Calculated properties

| compound | symmetry | case | functional | work function [eV] |
|---|---|---|---|---|
| Ru3B | Cmcm | (110)-oriented surface, 10.6 Å thick | r²SCAN+D3(BJ)-ATM+SOC | 4.4 |
| Pd2PtZr | Cmcm | (001)-oriented surface, 4.6 Å thick | HSE06 | 4.8 |
| VSn | - | (10-11) film, about 8 Å thick, with Ge for the outermost Sn | PBEsol | 4.4 |
| Ni3Ge4 | C2/m | (001)-oriented surface, 14.0 Å thick | r2SCAN | 4.5 |
| ZrSc4N5 | Immm | (010)-oriented surface, 4.5 Å thick | PBEsol | 2.0 |
| Hf3TiS4Se4 | - | Nb substituting for Hf (site 2 of 3) in a sheet, 1 in 9 | r2SCAN | 5.4 |
| Ni6In2N | Fm-3m | (111) surface, 13.0 Å film | HSE06 | 4.9 |
| In3Rh2Sc3 | P-62m | (10-10)-oriented surface, 6.4 Å thick | HISS | 3.7 |